Calculated properties

1. perovskite-type YRh3B (space group No. 221): r²SCAN bulk modulus B 193 GPa
2. Cu2BeGeS4 (space group No. 82): r²SCAN calculated bandgap energy 1.28 eV
3. orthorhombic Ba2SiO4: HSE06 calculated bandgap energy 6.42 eV
4. MgZrS3 (space group R-3), neutral S vacancy: r²SCAN+rVV10 net moment change per monovacancy (ΔM_vac) 0.42 μ_B
5. CoNb4S4 (space group No. 12): r²SCAN (remark: the magnetic order is undecided) maximum on-site magnetic moment 0.28 μ_B, μ_0M 0.00 T, abs((N_↑ − N_↓)/(N_↑ + N_↓)) at E_F 0.00 %, energy change from FM to the most stable non-FM ordering -1.3 meV per magnetic atom
6. Pd2PtCu4 (space group No. 166): r²SCAN DOS at the Fermi level 0.448 per eV per atom
7. BaY4Ga5 (space group No. 63): r²SCAN+rVV10 (remark: the magnetic order is undecided) maximum on-site magnetic moment 0.11 μ_B, μ_0M 0.03 T, abs((N_↑ − N_↓)/(N_↑ + N_↓)) at E_F 29 %
8. GdAl23GeSi5O48 (space group No. 6): r²SCAN (remark: the magnetic order is undecided) total magnetic moment per atom 0.09 Bohr magnetons per atom
9. Ni2IrPt2AgAu(010) surface (space group No. 65), slab: large: RPBE RPBE-calculated oxygen adsorption energy ΔE_O* 2.54 eV, OOH adsorption energy (RPBE) 4.34 eV, ΔE_O* − ΔE_OOH* from RPBE -1.80 eV
10. NaF2 (space group Pnnm): HSE06 calculated minimum direct band gap 4.51 eV, density 2.42 g cm⁻³, energy relative to competing phases 84 meV/atom
11. U5Si4 (space group P6/mmm): r²SCAN enthalpy of formation -0.31 eV atom⁻¹
12. LiCaMgSiN3 (space group No. 12): r²SCAN total magnetic moment per atom 0.00 Bohr magnetons per atom
13. Cd2SiS4 (space group No. 227): r²SCAN+rVV10 shallow-donor binding energy in the hydrogenic effective-mass approximation 13.5 meV, donor Bohr radius 37.0 Å, static dielectric constant for point-charge screening 14.4
14. Ti3GeN2 (space group No. 194): r²SCAN elastic shear modulus 125 GPa, Young's modulus of elasticity 313 GPa
15. HfSn2O4 (space group No. 135): HSE06 calculated minimum direct band gap 2.68 eV, calculated E_g (with SOC) 2.66 eV
16. Be11GeSe12 (space group No. 162): r²SCAN density 3.89 g cm⁻³, energy relative to competing phases 491 meV/atom, cohesive energy 3.56 eV atom⁻¹, DOS at the Fermi level 0.15 per eV per atom
17. SrAl2ThO6 (space group No. 63): r²SCAN elastic shear modulus 129 GPa, Young's modulus of elasticity 318 GPa
18. orthorhombic CaTa2O6: r²SCAN energy gain upon hole self-trapping 0.85 eV, hole polaron level above the VBM 2.24 eV
19. Ti2MnCo3 (space group R-3m), (11-23) surface: r²SCAN work function Φ 4.25 eV
20. Be3Ga2Si6O18 (space group No. 5): r²SCAN density 3.04 g cm⁻³, energy relative to competing phases 64 meV/atom, cohesive energy 6.11 eV atom⁻¹
21. K2TiSb2S6(0001) surface (space group No. 147), slab: large: the study of adsorption in HSE06 (starting from r²SCAN+rVV10's structures) HSE06 adsorption energy of H 0.36 eV
22. Ca2CuGa3P4 (space group No. 160): r²SCAN total magnetic moment per atom 0.00 Bohr magnetons per atom
23. NaLaSiO4 (space group No. 62): PBEsol, at the ground state's structure estimated energy of the trivalent cerium 5d state below the bottom of the conduction band 0.09 eV
24. LiSbTe2 (space group No. 166): r²SCAN+rVV10 bulk modulus B 35 GPa